DFT results

Within N12, AgCu2S2O10 in C2/m, monoclinic (at 2.5 gigapascals) (remark: doubtful: a label or description may not fit the structure that was computed) is found to have a V/N of 12 Å³ per atom.